Calculated properties

* BaRa3F8 in Pm-3m, cubic: optB88-vdW (remark: doubtful: it includes the strain energy of another functional's geometry) formation energy -4.05 eV/atom
* Zr2PdAl3 in R-3m, rhombohedral, +1.5% uniaxial strain parallel to [1-100]: DFT-r2SCAN wavenumber of the lowest-lying optical phonon at the Brillouin zone centre (negative if imaginary) 117.4 cm^-1
* ordered ZnS0.25Se0.75 in P3m1, trigonal, -1.5% (0001) biaxial strain, out-of-plane dimension fixed: evGW@r2SCAN calculated VBM–CBM gap 3.17 eV
* RbKSeS in P3m1, on the lattice of CsKSeS: DFT-r2SCAN calculated VBM–CBM gap 1.31 eV
* CaSnSeO6 in P312, trigonal: v2-sregTM electron band mass 0.45 m_0
* Nb2Ta in C2/m, +1% uniaxial strain along [100]: MACE-MPA-0 (machine-learned potential) cell volume per atom 18.3 Å3/atom
* Ag2MgSiO4 in I-42m, tetragonal: r2SCAN+rVV10 formation energy -1.93 eV/atom
* LaCoZnGa2 in I-4m2, tetragonal: DFT-HSE06 cell volume per atom 19.5 Å3/atom
* Sn3SeS5 in R3, rhombohedral: SCAN+rVV10 calculated VBM–CBM gap 1.52 eV
* SrCdBiF in P4/nmm, tetragonal, -2% uniaxial strain parallel to [110]: DFT-PBEsol cell volume per atom 23.7 Å3/atom
* ordered AgIn0.5Ga0.5O2 in P-3m1, trigonal: DFT-PBEsol cell volume per atom 13.2 Å3/atom
* TaMoPt6 in P-6m2: DFT-r2SCAN DOS within ~0.2 eV of E_F 0.510 states/eV per atom
* Sc3ZnAl2 in P4/mmm, +1.5% biaxial strain in the (110) plane: DFT-r2SCAN DOS within ~0.2 eV of E_F 0.509 states/eV per atom, energy difference ΔE with respect to the unstrained lattice 4.998 meV per atom, mean in-plane normal stress in the tension-positive convention 2.755 GPa
* LiSrCuF6 in P312: mBEEF maximum site-projected spin moment 1.171 μB
* Pt5Al in Cmmm, orthorhombic: DFT-r2SCAN wavenumber of the lowest-lying optical phonon at the Brillouin zone centre (negative if imaginary) 85.58 cm^-1
* delafossite YCuO2 in R-3m, rhombohedral: EV93 onset energy of strong light absorption (abs. coeff. 10/μm) 3.025 eV, optical reflectance for 589 nm light 16.63 %, n(589 nm) 2.377, Im(ñ) at 589 nm 0.000, n(193 nm) 1.707, Im(ñ) at 193 nm 0.808